Calculated properties

w-AlN, Ir incorporated on the Al sublattice, charge 0, spin 1, about C3v symmetry, nucleus: N with 4 Al at 1.87 to 1.90 Å, 4.79 Å from the atom with the most spin, mean of 6 alike by DD-PBE0 on HSE06 geometries -> isotropic ¹⁴N hyperfine coupling a 1.26 MHz, axial ¹⁴N hyperfine coupling b (A∥ = a + 2b) 0.29 MHz, quadrupole coupling eQVzz/h of ¹⁴N -0.28 MHz, net spin on the atom (in its Voronoi cell) 0.009 electrons